First-principles data

Calculations on dimethylbis(methylcyclopentadienyl)hafnium adsorbed on a full inhibitor layer of acetic acid (bound by AcOH + OH* → C2H3O2* + H2O; 3.4 per nm²) on OH-terminated amorphous SiO2 (4.1 OH nm⁻²) (1.45 nm² supercell, gas pressure 10 Pa) with transition-state theory on HSE06-D3(BJ)//r2SCAN+rVV10 (remark: not checked against measurements; one patch of a glass that a learned potential made; the slab has a lower form; with estimated vibrations) yield a log10 of the equilibrium fractional coverage of the molecular (non-dissociated) precursor state at 250 °C, ignoring its reactions of -6.2.

Calculations on WF6 adsorbed on a full inhibitor layer of bis(dimethylamino)dimethylsilane (bound by SiMe2(NMe2)2 → SiC4H12N* + C2H6N*; 1.1 per nm²) on clean TiN(100) (1.78 nm² supercell, gas pressure 10 Pa) with transition-state theory on rev-vdW-DF2//r2SCAN+rVV10 (remark: not checked against measurements; with estimated vibrations) yield a log10 of the equilibrium fractional coverage of the molecular (non-dissociated) precursor state at 400 °C, ignoring its reactions of 0.0.

Calculations on H2 adsorbed on O-Mo(NtBu)2(NMe2)* on amorphous Al2O3 (7.2 OH nm⁻²) formed from (tBuN)2(NMe2)2Mo and O-H* by HNMe2 elimination (2.22 nm² supercell, gas pressure 10 Pa) with transition-state theory on optB88-vdW//r2SCAN+rVV10 (remark: not checked against measurements; one patch of a glass that a learned potential made; the precursor's own reaction is doubtful; the slab has a lower form) yield a log10 of the equilibrium fractional coverage of the molecular (non-dissociated) precursor state at 250 °C, ignoring its reactions of -7.8.

Calculations on tricarbonyl(cycloheptatriene)molybdenum adsorbed on a full inhibitor layer of acetylacetone (enol) (bound by Hacac → C5H7O2* + ½ H2; 2.7 per nm²), less one molecule per cell, on bare W(110) slab (1.48 nm² supercell, gas pressure 10 Pa) with transition-state theory on r2SCAN+rVV10 (remark: not checked against measurements; with estimated vibrations) yield a log10 of the equilibrium fractional coverage of the molecular (non-dissociated) precursor state at 250 °C, ignoring its reactions of 0.0.

With transition-state theory on rev-vdW-DF2//r2SCAN+rVV10, we obtain for HfCl4 adsorbed on a full inhibitor layer of acetic acid (bound by AcOH → C2H3O2* + ½ H2; 7.6 per nm²) on bare Ru(0001) slab (1.57 nm² supercell, gas pressure 10 Pa) (remark: not checked against measurements; with estimated vibrations) a log10 of the equilibrium fractional coverage of the molecular (non-dissociated) precursor state at 250 °C, ignoring its reactions of -10.5.

With transition-state theory on ωB97M-V//r2SCAN+rVV10, we obtain for bis(cyclopentadienyl)ruthenium adsorbed on a full inhibitor layer of acetic acid (bound by AcOH + NH2* → C2H3O2* + NH3; 4.3 per nm²) on amorphous Si3N4, surface groups: 4.3 NH2/nm² + 4.3 NH/nm² (1.16 nm² supercell, gas pressure 10 Pa) (remark: not checked against measurements; one patch of a glass that a learned potential made; the slab has a lower form; with estimated vibrations) a log10 of the equilibrium fractional coverage of the molecular (non-dissociated) precursor state at 250 °C, ignoring its reactions of -4.9.